[r2SCAN] Ba2Pt3ZnSi4 (P-4m2): Ba 5d partial density of states at the Fermi level per eV per Ba atom = 0.47, Pt 5d partial density of states at the Fermi level per eV per Pt atom = 0.26, Zn 3d partial density of states at the Fermi level per eV per Zn atom = 0.016, Si 3p partial density of states at the Fermi level per eV per Si atom = 0.51
[r2SCAN+rVV10] InAu2BaSe4 (I222): Ba 5d partial density of states at the Fermi level per eV per Ba atom = 0.033, Au 5d partial density of states at the Fermi level per eV per Au atom = 0.30, In 5s partial density of states at the Fermi level per eV per In atom = 0.011, In 5p partial density of states at the Fermi level per eV per In atom = 0.034, Se 4p partial density of states at the Fermi level per eV per Se atom = 0.34
[r2SCAN] Zn4Ga5Al2 (Immm): Zn 3d partial density of states at the Fermi level per eV per Zn atom = 0.008, Ga 4s partial density of states at the Fermi level per eV per Ga atom = 0.080, Ga 4p partial density of states at the Fermi level per eV per Ga atom = 0.30, Al 3p partial density of states at the Fermi level per eV per Al atom = 0.20
[r2SCAN] Ba2MgPt3Ga4 (P-4m2): Ba 5d partial density of states at the Fermi level per eV per Ba atom = 0.68, Pt 5d partial density of states at the Fermi level per eV per Pt atom = 0.32, Ga 4s partial density of states at the Fermi level per eV per Ga atom = 0.060, Ga 4p partial density of states at the Fermi level per eV per Ga atom = 0.77
[r2SCAN] Ba2Sn2Ge (C2/m): Ba 5d partial density of states at the Fermi level per eV per Ba atom = 0.45, Sn 5s partial density of states at the Fermi level per eV per Sn atom = 0.031, Sn 5p partial density of states at the Fermi level per eV per Sn atom = 0.36, Ge 4s partial density of states at the Fermi level per eV per Ge atom = 0.12, Ge 4p partial density of states at the Fermi level per eV per Ge atom = 0.13
[r2SCAN] PdRh4Ti5 (Pmmm): Ti 3d partial density of states at the Fermi level per eV per Ti atom = 1.28, Rh 4d partial density of states at the Fermi level per eV per Rh atom = 0.41, Pd 4d partial density of states at the Fermi level per eV per Pd atom = 0.37
[r2SCAN] Al3IrMg2 (R-3m): Ir 5d partial density of states at the Fermi level per eV per Ir atom = 0.47, Al 3p partial density of states at the Fermi level per eV per Al atom = 0.31
[r2SCAN+U] V6CuO15 (P-1): Cu 3d partial density of states at the Fermi level per eV per Cu atom = 2.25, V 3d partial density of states at the Fermi level per eV per V atom = 0.26, O 2p partial density of states at the Fermi level per eV per O atom = 0.044
[r2SCAN] Al11MnLa (C2/m): La 5d partial density of states at the Fermi level per eV per La atom = 0.62, La 4f partial density of states at the Fermi level per eV per La atom = 0.14, Mn 3d partial density of states at the Fermi level per eV per Mn atom = 0.83, Al 3p partial density of states at the Fermi level per eV per Al atom = 0.22
[r2SCAN] Pd2Ag5 (C2/m): Pd 4d partial density of states at the Fermi level per eV per Pd atom = 0.24, Ag 4d partial density of states at the Fermi level per eV per Ag atom = 0.041
[r2SCAN] Pt9AgZn2 (P4/mmm): Pt 5d partial density of states at the Fermi level per eV per Pt atom = 0.87, Ag 4d partial density of states at the Fermi level per eV per Ag atom = 0.14, Zn 3d partial density of states at the Fermi level per eV per Zn atom = 0.011
[r2SCAN] CrPrGe3 (P63/mmc): Pr 5d partial density of states at the Fermi level per eV per Pr atom = 0.22, Cr 3d partial density of states at the Fermi level per eV per Cr atom = 0.44, Ge 4s partial density of states at the Fermi level per eV per Ge atom = 0.032, Ge 4p partial density of states at the Fermi level per eV per Ge atom = 0.13